Q: What does PET-MAD-S 1.6 (machine-learned potential) give for Hf2TiNb4N7 (Imm2)?
A: The lowest zone-center optical phonon frequency (negative if imaginary) is -121.1 cm-1.

Q: What does rev-vdW-DF2 give for Sn2AsBr (Amm2)?
A: The longest As–X distance (X = first-shell neighbor) is 2.639 Å.

Q: What does LDA give for SiGeO4 (Cmmm)?
A: The calculated band-gap energy is 3.35 eV.

Task: estimate the EAM (force field) result for NiCu2Al3 (Fmm2) (remark: doubtful: it relaxed to a cell whose proportions differ from the given one's by over 8%).
Answer: lowest zone-center optical phonon frequency (negative if imaginary) 51.72 cm-1

Q: What does PBEsol give for LiZn4PBi2 (P4/mmm)?
A: The cell volume per atom is 26.5 Å^3/atom.

Task: estimate the PBE0@PBE result for a sheet of InGaSe2 (on the lattice of InGaS2) (remark: doubtful).
Answer: ionization potential (IP) 6.16 eV

Q: What does PBEsol give for Na3AlCSe (Ima2)?
A: The longest Se–X distance (X = first-shell neighbor) is 3.233 Å.

Q: What does revPBE give for a two-dimensional structure of TlGaTe2 (uniaxial strain ε_yy = +1.5%, y in-plane and ⊥ shortest lattice vector)?
A: The calculated minimum direct band gap is 0.649 eV.

Q: What does MACE-MPA-0 (machine-learned potential) give for ScZnInO4 (R3m) (+0.75% isotropic strain within the (11-20) plane)?
A: The cell volume per atom is 13.2 Å^3/atom.

Task: estimate the Stillinger-Weber (force field) result for hexagonal ZnS (+2.25% axial strain in the [0001] direction).
Answer: lowest zone-center optical phonon frequency (negative if imaginary) 85.89 cm-1

Q: What does PBEsol give for NbSiC2 (P3m1)?
A: The electronic density of states near the Fermi level (within about 0.2 eV) is 0.252 states/eV per atom.

Task: estimate the PBE result for a sheet of TaMoTe4.
Answer: electronic density of states near the Fermi level (within about 0.2 eV) 0.346 states/eV per atom